DFT results

Task: estimate the B2GP-PLYP-D3(BJ)//ωB97X-D3(BJ) result for the gas-phase dissociative ionization e⁻ + GeH3Me → GeH3 + CH3⁺ + 2 e⁻ (remark: not checked against measurements).
Answer: thermodynamic threshold energy at 0 K 13.06 eV

Q: What does CCSD(T)//ωB97X-D3(BJ) give for dissociative ionization of gaseous InFI into InF + I⁺ + 2 e⁻ by electron impact (remark: not checked against measurements)?
A: The thermodynamic threshold energy at 0 K is 10.88 eV.